NiAuCd2 (R3m) / AM05 (remark: doubtful: it includes the strain energy of another functional's geometry) / energy of formation: 0.12 eV per atom
ZrSiO4 (F-43m) / LDA / energy of formation: -3.25 eV per atom [experiment: ZrSiO4 (zircon, I41/amd): formation enthalpy = -2023.8 kJ/mol, or -3.4959 eV/atom (298 K)]
MgSnHg2S4 (I-42m) / WC (remark: doubtful: it includes the strain energy of another functional's geometry) / energy of formation: -0.45 eV per atom
Sr8RuIr3 (Pm-3m) / HSE06 / energy of formation: 0.13 eV per atom
Hg3ZnTe4 (R3m) / PBEsol / energy of formation: -0.19 eV per atom
Zr2Si3 (Fdd2) / HSE06 (remark: doubtful: it includes the strain energy of another functional's geometry) / energy of formation: -0.66 eV per atom
ZrRhPtAu (Pmmm) / SCAN (remark: doubtful: it includes the strain energy of another functional's geometry) / energy of formation: -0.94 eV per atom
AgIr2CuAl4 (P4mm) / MS-PBEl (remark: doubtful: it includes the strain energy of another functional's geometry) / energy of formation: -0.58 eV per atom
Sc4CS3 (I4/mmm) / HSE06 / energy of formation: -1.75 eV per atom
half-Heusler TiCoAs / optB88-vdW / energy of formation: -0.82 eV per atom
Ta3NbAs4S4 (Pm) / HSE06 / energy of formation: -0.60 eV per atom
MnSnF6 (Fm-3m) / PBEsol (remark: not the ground state) / energy of formation: -2.42 eV per atom